Within r²SCAN, FeNiGe$_4$ (I4/mcm) is found to have a maximum spin moment within an atomic sphere of 1.93 μB.

NaBa3US6 (R-3c) was studied in r2SCAN+rVV10, where its maximum spin moment within an atomic sphere equals 1.17 μB, its mean spin splitting ⟨ΔE$_s$⟩ of the filled bands (topmost 1 eV) equals 0.009 eV, its average spin splitting in the lowest 1 eV of unoccupied states equals 0.009 eV and its ΔE (lowest non-altermagnetic order minus lowest altermagnetic order) equals -0.4 meV per magnetic atom.

V2Ni3Ru (Cmmm) was studied in r²SCAN, where its maximum spin moment within an atomic sphere equals 0.46 μB.

Within r²SCAN, PuPt (Cmcm) is found to have a maximum spin moment within an atomic sphere of 4.89 μB.

Within r2SCAN+rVV10, MnTa$_2$S$_6$ (C2/m) is found to have a maximum spin moment within an atomic sphere of 3.12 μB.

Within r2SCAN+U, Sr$_4$LaFe$_4$CrO$_{15}$ (Cm) is found to have a maximum spin moment within an atomic sphere of 3.78 μB.

Within r²SCAN, NbMn$_4$Fe (F$\bar{4}$3m) is found to have a maximum spin moment within an atomic sphere of 3.19 μB.

Within r²SCAN, UOsGa$_5$ (P4/mmm) is found to have a maximum spin moment within an atomic sphere of 2.19 μB.

AgCoF$_6$ (P$\bar{1}$) was studied in r2SCAN+U+rVV10, where its maximum spin moment within an atomic sphere equals 2.97 μB.

Ti$_3$Zn$_2$Al (P4/mmm) was studied in r²SCAN, where its maximum spin moment within an atomic sphere equals 0.74 μB.

ZrFe6Ge4 (R-3m) was studied in r²SCAN, where its maximum spin moment within an atomic sphere equals 2.72 μB and its ΔE (lowest non-altermagnetic order minus lowest altermagnetic order) equals -305 meV per magnetic atom.

CaCrP$_2$O$_7$ (P$\bar{1}$) was studied in r2SCAN+U, where its maximum spin moment within an atomic sphere equals 3.11 μB.

Within r²SCAN, Zr$_2$TiBi (P4/mmm) is found to have a maximum spin moment within an atomic sphere of 1.55 μB.

MgCoP (P4/nmm) was studied in r²SCAN, where its maximum spin moment within an atomic sphere equals 0.81 μB.

Ce$_4$B$_4$I$_5$ (C2/m) was studied in r2SCAN+rVV10, where its maximum spin moment within an atomic sphere equals 0.99 μB.

KCo$_2$S$_2$ (I4/mmm) was studied in r²SCAN, where its maximum spin moment within an atomic sphere equals 2.20 μB.